DFT results

Calculations on P on Si's site next to a vacancy of O in α-quartz SiO2 (P3221) (charge 0, spin 1/2, about C1 symmetry, nucleus: O with 2 Si at 1.62 to 1.64 Å, 1.64 Å from the atom with the most spin) with hybrid DFT (HSE06) yield a principal ¹⁷O hyperfine value (smallest in size) of -38.8 MHz, a principal ¹⁷O hyperfine value (middle in size) of -39.0 MHz, a principal ¹⁷O hyperfine value (largest in size) of -48.5 MHz and a core-polarization part of the isotropic ¹⁷O hyperfine coupling of 1.49 MHz. Calculations on silicon on the hafnium site adjacent to a missing oxygen atom in monoclinic HfO<sub>2</sub> (P2<sub>1</sub>/c, #14) (charge +1, spin 1/2, on the O site with 3 Hf at a mean 2.08 Å, about C1 symmetry, nucleus: O with 3 Hf at 2.04 to 2.11 Å, 3.53 Å from the atom with the most spin) with hybrid DFT (HSE06) (remark: this charge is never the stable one) yield a principal ¹⁷O hyperfine value (smallest in size) of -9.58 MHz, a principal ¹⁷O hyperfine value (middle in size) of -9.82 MHz, a principal ¹⁷O hyperfine value (largest in size) of -21.6 MHz and a core-polarization part of the isotropic ¹⁷O hyperfine coupling of 2.78 MHz. With hybrid DFT (HSE06), we obtain for C on O's site in α-Al2O3 (R-3c) (charge -1, spin 1/2, about C2 symmetry, nucleus: O with 4 Al at 1.85 to 1.96 Å, 2.73 Å from the atom with the most spin, mean of 2 alike) a principal ¹⁷O hyperfine value (smallest in size) of -25.2 MHz, a principal ¹⁷O hyperfine value (middle in size) of -25.3 MHz, a principal ¹⁷O hyperfine value (largest in size) of -42.0 MHz and a core-polarization part of the isotropic ¹⁷O hyperfine coupling of 3.97 MHz.